| compound | functional | remark | E_ad, free-atom reference (negative for exothermic adsorption) [eV] |
|---|---|---|---|
| Cu adatom (single) on Cu(111), top layer Cu_3Mn in composition | DFT-PBEsol | the same calculation in r2SCAN+rVV10 missed its lab check on metal adatoms; the added element's arrangement is assumed | -3.262 |